Simulation summary

r2SCAN + spin-orbit coupling predicts that p-type carriers in B1 LaSb (remark: The undoped crystal's own electrons and holes change the coefficient by 10 μV/K or more up to 10²⁰ per cm³ at 300 K, up to 10²⁰ at 600 K and up to 10²⁰ at 900 K, and the second set's often at heavier doping and lower temperature too. Those values, of which some even have their sign reversed, hang on the overlap, and on giving electrons and holes the same relaxation time. r2SCAN can close a real gap. HSE06 gives these bands no gap) has a thermoelectric power at 900 K and a carrier density of 1e+18 cm⁻³ of -25 uV/K, a thermoelectric power at 900 K and a carrier density of 1e+19 cm⁻³ of -24 uV/K, a thermoelectric power at 900 K and a carrier density of 1e+20 cm⁻³ of -7 uV/K and a thermoelectric power at 900 K and a carrier density of 1e+21 cm⁻³ of 88 uV/K. r2SCAN + spin-orbit coupling predicts that holes in beta-Sn2P2O7 (P-1) (remark: The holes are so heavy that they may hop rather than move in bands, which the calculation assumes) has a (S²σ/τ)_max at T = 300 K of 2.8 ×10¹⁰ W/(m K² s), a (S²σ/τ)_max at T = 600 K of 2.8 ×10¹⁰ W/(m K² s) and a (S²σ/τ)_max at T = 900 K of 3.8 ×10¹⁰ W/(m K² s).